Compound	System	Functional	Remark	Result
(101̄0) surface of β-Si₃N₄ with NH₂ and NH coverages of 4.5 and 4.5 nm⁻²	C atom (in C5H7O2, which has no bond to the surface; bonded to O and 2 C; one of 2 alike) of reacted acetylacetone (enol) (split into C5H7O2 (with no bond to the surface) and H (on N)), coverage 0.76 per nm²	PBEsol ΔSCF on r2SCAN+rVV10 geometries	its lab check passed, but had no case like this; other products may be lower	C 1s core ionization energy (relative to the vacuum level of the surface with no adsorbate, calibrated using one experimental peak) 290.77 eV
a-Al₂O₃ (7.2 OH/nm²)	C atom (in a molecule with no bond to the surface; bonded to H, 2 C and Ru; C-C 1.43 to 1.51 Å, C-Ru 2.24 Å; one of 2 alike) of intact adsorbed tricarbonyl(1,3-cyclohexadiene)ruthenium, coverage 0.90 per nm²	PBEsol ΔSCF on r2SCAN+rVV10 geometries	its lab check passed, but had no case like this; one small patch, and a learned potential made the glass; the surface is metastable, as it has a lower form	C 1s core ionization energy (relative to the vacuum level of the surface with no adsorbate, calibrated using one experimental peak) 289.98 eV
bare monoclinic-phase HfO₂ (001) substrate	C atom (bonded to 3 H and N; one of 8 alike) of intact adsorbed Hf(NMe2)4, coverage 0.95 per nm²	r2SCAN ΔSCF on r2SCAN+rVV10 geometries	its lab check passed, but had no case like this; the surface is metastable, as it has a lower form; partly dissociated, with a bond stretched by over 18%; includes a rearrangement of the slab	C 1s core ionization energy (relative to the vacuum level of the surface with no adsorbate, calibrated using one experimental peak) 290.38 eV
clean W(110)	C atom (bonded to 3 H and N; one of 4 alike) of intact adsorbed Hf(NEtMe)4, coverage 0.67 per nm²	PBEsol ΔSCF on r2SCAN+rVV10 geometries	its lab check passed, but had no case like this	binding energy of the C 1s photoemission line (zero at the Fermi level, calibrated using one measured line) 285.38 eV
clean Ta(110)	C atom (bonded to O and Mo; one of 2 alike) of intact adsorbed Mo(CO)6, coverage 0.81 per nm²	PBEsol ΔSCF on r2SCAN+rVV10 geometries	its lab check passed, but had no case like this	binding energy of the C 1s photoemission line (zero at the Fermi level, calibrated using one measured line) 285.81 eV
clean Mo(110)	C atom (bonded to H, O and 2 C; one of 4 alike) of intact adsorbed Ti(OiPr)4, coverage 0.65 per nm²	r2SCAN ΔSCF on r2SCAN+rVV10 geometries	its lab check passed, but had no case like this	binding energy of the C 1s photoemission line (zero at the Fermi level, calibrated using one measured line) 286.73 eV
hydroxylated m-ZrO₂(1̄11) at a bridging OH coverage of 4.5 nm⁻²	C atom (bonded to 3 H and C) of intact adsorbed BuPO3H2, coverage 0.75 per nm²	HSE06 ΔSCF on r2SCAN+rVV10 geometries	its lab check passed, but had no case like this; at best metastable, as a reacted form is lower	C 1s core ionization energy (relative to the vacuum level of the surface with no adsorbate, calibrated using one experimental peak) 290.16 eV
α-cristobalite SiO₂(101) surface with 4.9 single silanol groups per nm²	C atom (in a molecule with no bond to the surface; bonded to 2 H and 2 C; one of 2 alike) of intact adsorbed (1,3-cyclohexadiene)(methylcyclopentadienyl)iridium, coverage 0.61 per nm²	r2SCAN ΔSCF on r2SCAN+rVV10 geometries	its lab check passed, but had no case like this	C 1s core ionization energy (relative to the vacuum level of the surface with no adsorbate, calibrated using one experimental peak) 289.98 eV